DFT results

According to PBEsol, Ca5OSe4 in I4/mmm has a length of lattice vector a of 4.072 Å, a unit-cell parameter c of 28.15 Å, a crystallographic density D_x of 3.786 g cm⁻³ and a ⟨d_NN⟩ of 2.676 Å.

At the PBEsol level, Ti2Ni in Fd-3m, #227 (at 3 GPa) (remark: doubtful: the cell may not be fully relaxed) shows a length of lattice vector a of 11.07 Å, a crystallographic density D_x of 6.045 g cm⁻³, a ⟨d_NN⟩ of 2.489 Å, a minimum first-shell distance around Ni of 2.430 Å, a longest Ni bond length in the first coordination shell of 2.845 Å and a ΔV/V_0 of -1.887 %. In experiments on Ti2Ni (Fd-3m) at ambient pressure, a = 11.301 Å.

According to PBE, Ta2NbC3 in I4/mmm, #139 has a length of lattice vector a of 3.165 Å, a unit-cell parameter c of 13.47 Å, a crystallographic density D_x of 12.08 g cm⁻³, a ⟨d_NN⟩ of 2.223 Å, a minimum first-shell distance around C of 2.207 Å and a longest C bond length in the first coordination shell of 2.269 Å.

At the r²SCAN level, Ga2Al3PSb4 in R3m, #160 (+1% biaxial strain in the (0001) plane) shows a length of lattice vector a of 4.301 Å, a unit-cell parameter c of 51.96 Å, a crystallographic density D_x of 4.419 g cm⁻³, a ⟨d_NN⟩ of 2.584 Å, a minimum first-shell distance around Ga of 2.641 Å and a longest Ga bond length in the first coordination shell of 2.653 Å.

At the PBE level, Fe4Co3Ni in Im-3m, #229 (+2% uniaxial strain along [111]) shows a length of lattice vector a of 5.705 Å, a crystallographic density D_x of 8.212 g cm⁻³, a ⟨d_NN⟩ of 2.457 Å, a minimum first-shell distance around Fe of 2.457 Å, a longest Fe bond length in the first coordination shell of 2.510 Å and a mean transverse strain ε_trans of -0.455 %.

At the PBE level, In3PSb2 in I-4m2 shows a length of lattice vector a of 4.535 Å, a unit-cell parameter c of 19.20 Å, a crystallographic density D_x of 5.203 g cm⁻³ and a ⟨d_NN⟩ of 2.748 Å.

According to r²SCAN, ordered Ta0.25Nb0.75P in Pmm2, #25 (-1.2% biaxial strain in the (010) plane) has a length of lattice vector a of 3.292 Å, a cell parameter along the b axis of 3.369 Å, a unit-cell parameter c of 11.29 Å, a crystallographic density D_x of 7.740 g cm⁻³, a ⟨d_NN⟩ of 2.520 Å and a minimum first-shell distance around Ta of 2.522 Å.

At the PBEsol level, Co2NiCu2Al5 in P4mm, #99 (+0.75% biaxial strain in the (001) plane) shows a length of lattice vector a of 2.876 Å, a unit-cell parameter c of 14.60 Å, a crystallographic density D_x of 6.029 g cm⁻³, a ⟨d_NN⟩ of 2.480 Å, a minimum first-shell distance around Cu of 2.556 Å and a longest Cu bond length in the first coordination shell of 2.979 Å.

According to PBEsol, TiSi in Cmmm (-4.5% biaxial strain in the (001) plane) has a length of lattice vector a of 3.458 Å, a cell parameter along the b axis of 3.927 Å, a unit-cell parameter c of 3.945 Å, a crystallographic density D_x of 4.708 g cm⁻³, a ⟨d_NN⟩ of 2.616 Å and a minimum first-shell distance around Ti of 2.616 Å. Experiment gives unstrained TiSi (FeB type, Pnma) a density of 4.34 g/cm³.

According to PBEsol, fcc elemental silver (at 3 GPa) has a length of lattice vector a of 4.021 Å, a crystallographic density D_x of 11.02 g cm⁻³, a ⟨d_NN⟩ of 2.843 Å, a minimum first-shell distance around Ag of 2.843 Å, a longest Ag bond length in the first coordination shell of 2.843 Å and a ΔV/V_0 of -2.333 %. When Ag (Fm-3m) at ambient pressure is measured, the density is 10.5 g/cm³ (bulk). When Ag (fcc, Fm-3m) at ambient pressure is measured, a = 4.09 Å (300 K, derived from recommended density).

According to PBE, MnCu7Sb4 in Amm2 has a length of lattice vector a of 4.033 Å, a cell parameter along the b axis of 8.049 Å, a unit-cell parameter c of 12.42 Å, a crystallographic density D_x of 8.127 g cm⁻³, a ⟨d_NN⟩ of 2.629 Å and a minimum first-shell distance around Mn of 2.603 Å.

At the r²SCAN level, Mo2Ru3 in P-3m1, #164 (at 5 GPa) shows a length of lattice vector a of 2.716 Å, a unit-cell parameter c of 22.33 Å, a crystallographic density D_x of 11.53 g cm⁻³, a ⟨d_NN⟩ of 2.660 Å, a minimum first-shell distance around Mo of 2.685 Å and a longest Mo bond length in the first coordination shell of 2.923 Å.